First-principles data

Task: estimate the r2SCAN result for Ni2ZrSi in P63/mmc, no. 194.
Answer: interband imaginary permittivity ε″ at 3 eV 17 and interband imaginary permittivity ε″ at 5 eV 9.4

Q: What does r²SCAN+rVV10 shifted to the HSE06 gap give for PbPuBr6 in C2/m, no. 12?
A: The calculated absorption threshold measured from the band-gap energy is 0.19 eV, the direct optical absorption onset E_onset at 10 μm⁻¹ is 2.56 eV, the direct absorption coefficient at 589 nm is 5.2 per μm and the ideal solar conversion efficiency of a 0.5 micron thick PV cell without phonon-assisted absorption is 25.9 %.

Q: What does r²SCAN+rVV10 give for Y2GeTe in R3m, no. 160?
A: The ⟨q_Bader⟩(Y) is 1.72 e, the ⟨q_Bader⟩(Ge) is -2.08 e and the ⟨q_Bader⟩(Te) is -1.37 e.

Q: What does r2SCAN give for Ba2ZnSn7 in P-4m2, no. 115?
A: The plasma frequency is 4.61 eV, the Fermi-surface rms average of vF is 8.08 ×10⁵ m/s, the bulk resistivity × electron mean free path is 20.5 ×10⁻¹⁶ Ω m², the ħω_p,min is 1.19 eV, the largest intraband plasma frequency is 5.58 eV and the ρ0λ along the best axis is 14.3 ×10⁻¹⁶ Ω m².